First-principles data

## Al(CH3)2Cp adsorbed on Al/Cu-terminated η2-CuAl(001) (axes b < c < a)
rev-vdW-DF2 results
shortest Al–Cu bond length between adsorbate and surface: 2.39 Å
nearest-neighbor distance from adsorbate Al to surface Al: 2.70 Å
shortest C–Al bond length between adsorbate and surface: 2.20 Å
maximum Al-C bond length within the adsorbate: 2.20 Å
r$_{max}$(C–C), adsorbate-internal bonds: 1.45 Å